Crystal & Space group & Case & Method & Remark & Result \\
\hline
otherwise adsorbate-free Si(001)(2×1) & - & band of the Si-Cl stretch of Cl bonded to Si (mixed with the motion of the slab's own bonds; one mode per cell) at the reacting site before the step Cl* + H* → HCl(g) (at neighbouring atoms of two dimers in one row (Si-Cl and Sn-H)), supercell cross-section 2.4 nm² & rev-vdW-DF2 & - & mean length of the stretching bonds 2.093 Å \\
a-SiO2 with a surface OH coverage of 4.1 per nm² & - & TiI4 adsorbed, simulation cell cross-section 1.45 nm² & transition-state theory on r2SCAN+rVV10 & not checked against measurements; one patch of a glass that a learned potential made; the slab has a lower form & Arrhenius activation energy of molecular desorption (250 °C) 0.70 eV; log10 of the prefactor of molecular desorption in s⁻¹ (250 °C) 18.3; log10 of the rate constant of molecular desorption in s⁻¹ (150 °C) 10.0; log10 of the rate constant of molecular desorption in s⁻¹ (250 °C) 11.6; log10 of the rate constant of molecular desorption in s⁻¹ (350 °C) 12.6 \\
CF2CCHCCF adsorbate on the aluminum-terminated (001) face of θ-CuAl2 & - & - & rev-vdW-DF2 & - & zero-point energy change on adsorption -0.01 eV; net Bader charge on the adsorbate -3.21 e; work function change on adsorption (one adsorbate per 1.46 nm²) 0.66 eV; highest harmonic wavenumber of the adsorbate 3002 cm-1 \\
O2 on Se's site in free-standing monolayer GaSe & - & - & DFT-HSE06 & - & most stable charge with Fermi level in mid gap 0.00 e; only stable charge 0.00 e \\
rutile-structured TiO2 with Ti-site Te substitution (1 in 8 f.u.) & - & stress-free, space group Cm, the ideal rutile cell's axes a ≤ b & DFT-PBEsol & not checked against measurements; functionals disagree on whether it's polar; undoped rutile TiO2 comes out much too soft; includes local shifts around the defects & mean polar displacement of Ti along a 0.000 Å; mean polar displacement of Ti along b 0.000 Å; mean polar displacement of Ti along c 0.007 Å \\
the reaction C2H6* → 2 CH3* on Al/Sc-terminated Al3Sc(111) & - & - & harmonic transition-state theory on RPBE//rev-vdW-DF2 & - & log10 of the backward rate constant in s⁻¹ (300 °C, per site at unit coverages) -4.5; log10 of the reaction probability per collision from the gas (300 °C) -24.6 \\
monoclinic (P21/c) ZrO2 with Al on 6.25% of the cation sites, compensating vacancies on 1.56% of the O sites and uncompensated vacancies on 1.56% of the O sites & - & stress-free, one quasi-random Zr30Al2O62 cell & DFT (LDA) & not checked against measurements & mean static permittivity (at fixed strain) 19.0; mean optical permittivity 5.50; lowest principal static permittivity (at fixed strain) 15.7; middle principal static permittivity (at fixed strain) 19.6; highest principal static permittivity (at fixed strain) 21.7 \\
β-silicon nitride & P6_3/m & Ir_Si center, charge +1, atom: Ir with 4 N at 1.84 to 1.98 Å, part of the defect & r2SCAN ΔSCF & such values missed their lab check, which had only other elements; the frozen core may make Ir's shifts too large & initial-state part of the Ir 4f shift (relative to interstitial Ir at charge -3) 7.49 eV \\
hydroxylated α-Al2O3(0001) surface with 15.3 bridging OH groups per nm² & - & band of the rock of CH3 bonded to Si (mixed with the bend of OH bonded to two Al; the highest in wavenumber of 3 such; 4 modes per cell) at the reacting site after the step O-H* + SiMe3(NMe2) → O-SiMe3* + HNMe2, supercell cross-section 1.4 nm² & DFT-PBEsol & not checked against measurements; the product may have lower forms & infrared intensity (per cell, field normal to the surface) 40 km/mol \\
Ni(CH2CHCH2)2* dissociation into Ni(CH2CHCH2)* and CH2CHCH2* on Ni(111) & - & - & rev-vdW-DF2 & close to its periodic image, so may depend on the cell's size; it probably has a faster way to split; DFT didn't follow the whole path & Ni-C distance in the transition state (breaking bond) 3.30 Å; magnitude of the transition state's imaginary frequency (rigid slab) 43 cm-1; net Bader charge on the adsorbate in the transition state -0.43 e; zero-point correction to the forward barrier -0.02 eV \\
V_O in amorphous In-Zn-O (In:Zn = 5:1 at. ratio) & - & independent structural model 2 with 174 atoms & HSE06 + transition-state theory with r2SCAN prefactors & a learned potential made the glass; not checked against measurements & activation energy of the defect's diffusivity (charge +2, 100 to 400 °C) 0.91 eV; log10 of the diffusivity's Arrhenius prefactor in cm²/s (charge +2, 100 to 400 °C) -2.9 \\
surface reaction cyclo[CH(SiH2)CHCHCHCH](ads) → Cp(ads) + SiH2(ads) on Si-terminated C49-TiSi2(021) (a < c < b setting) & - & - & harmonic transition-state theory on rev-vdW-DF2 & this method missed its lab check on barriers & log10 of the forward rate constant in s⁻¹ (200 °C) 7.8; log10 of the forward rate constant in s⁻¹ (300 °C) 9.1; log10 of the forward rate constant in s⁻¹ (400 °C) 10.0; log10 of the backward rate constant in s⁻¹ (300 °C, per site at unit coverages) 8.0 \\
amorphous InGaZnO4 cooled from the melt at 270 K/ps & - & O atom (neighbours Ga at 1.92 Å (which has 4 O), In at 2.20 Å (4 O), In at 2.24 Å (5 O), In at 2.35 Å (6 O); 2.7 Å from the defect) at an O vacancy (charge +1; the missing O was bonded to 2 In and 2 Zn; nearest metals Zn at 1.9 Å, In at 2.2 Å, In at 2.3 Å, Zn at 2.5 Å and Zn at 3.2 Å) & LAK on r2SCAN geometries & a learned potential made the glass; this form is never the stable one in HSE06 & net s spin on the atom (in its PAW sphere) 0.009 electrons; net p spin on the atom (in its PAW sphere) 0.039 electrons \\
adsorbate-free TiN(100) & - & ordered monolayer of the sulfonic acid C12H26O3S (R-SO3H → RSO3* + ½ H2, R = dodecyl), surface density 4.48 molecules per nm², 2 in each cell & rev-vdW-DF2 & this kind of calculation missed its lab check & monolayer thickness (from the uncoated surface's top atom to the molecules', not counting H) 14.9 Å \\
K adatom on a free-standing 1T-SnS2 monolayer containing a single top-layer S vacancy & - & - & rev-vdW-DF2 on r2SCAN+rVV10 geometries & not checked against measurements & barrier to pass through the sheet from where it lands (from above) 2.06 eV; barrier to pass through the sheet from where it lands (from below) 2.37 eV \\
an isolated pair of neutral Kr and Cs atoms & - & lowest electronic state found, relative to the separate atoms & scalar-relativistic LDA & not checked against measurements & interaction energy (3.5 Å apart) -0.024 eV; interaction energy (3.75 Å apart) -0.045 eV \\